When rubidium copper indium bromide (Rb2CuInBr6) (Fm-3m) is calculated with HSEsol, the computed electronic band gap is 0.6 eV.

When Cs2NaAlF6 (P-6m2) is calculated with HSE06, the computed electronic band gap is 7.3 eV.